Calculated properties

Calculations on Cd substituting for Al (12-fold site) in CaRhAl5 (P4/mmm) (1 in 20) with GGA-PBEsol yield a substitution energy of 0.2 eV. Calculations on monoclinic Y₆P₅As (C2/m, No. 12) with GGA-PBEsol yield a V/N of 22 Å^3/atom.